First-principles data

[GFN1-xTB (tight binding)] Ag2ICl in No. 123 (remark: doubtful: the cell and its end members may not have kept one structure): energy of mixing from AgCl and AgI in the Fm-3m structure = -19.82 meV/atom